We ran r2SCAN meta-GGA on MoMnSn4 [I422] and found that its magnetization M is 0.58 μB per atom. We ran GGA-PBE on GdSeF [P4/nmm] and found that its magnetization M is 0.00 μB per atom.